Calculated properties

α-cristobalite SiO$_{2}$(101) with 4.9 Q3 silanols (single Si-OH) per nm², reaction O-H* + W(NtBu)2(NMe2)2 → O-W(NtBu)2(NMe2)* + HNMe2 (first ligand exchange), 1.63 nm² surface cell by r2SCAN+rVV10 → length of the new W-O bond in the product 1.92 Å